Simulation summary

Task: estimate the DFT (r2SCAN) result for Y2PtGe3 (Fmmm, No. 69).
Answer: interband ε_2 averaged over 800–2500 nm 17

Q: What does DFT (r2SCAN) give for ScRuCuAl (Pmmm, No. 47)?
A: The interband ε_2 averaged over 800–2500 nm is 21.

Q: What does DFT (r2SCAN) give for Sr2AuGe2 (C2/m, No. 12)?
A: The interband ε_2 averaged over 800–2500 nm is 14.

Q: What does DFT (r2SCAN) give for BaIn2Ge2 (P-3m1, No. 164)?
A: The interband ε_2 averaged over 800–2500 nm is 10.

Task: estimate the DFT (r2SCAN) result for Zr6AgIn5 (Cmmm, No. 65).
Answer: interband ε_2 averaged over 800–2500 nm 28

Q: What does DFT (r2SCAN) give for SmAgAs2 (Pnma, No. 62)?
A: The interband ε_2 averaged over 800–2500 nm is 14.

Q: What does DFT (r2SCAN) give for PdCu4Ag (Cmmm, No. 65)?
A: The interband ε_2 averaged over 800–2500 nm is 29.

Q: What does DFT (r2SCAN) give for Ca3Cu2Ge4 (C2/m, No. 12)?
A: The interband ε_2 averaged over 800–2500 nm is 18.

Q: What does DFT (r2SCAN) give for SrPd2P (Pnma, No. 62)?
A: The interband ε_2 averaged over 800–2500 nm is 17.

Q: What does DFT (r2SCAN) give for SrZn2AlGe (Imm2, No. 44)?
A: The interband ε_2 averaged over 800–2500 nm is 14.

Task: estimate the DFT (r2SCAN) result for Y2IrSb (Amm2).
Answer: interband ε_2 averaged over 800–2500 nm 27

Q: What does DFT (r2SCAN) give for MgIn8Ga6 (R-3, No. 148)?
A: The interband ε_2 averaged over 800–2500 nm is 71.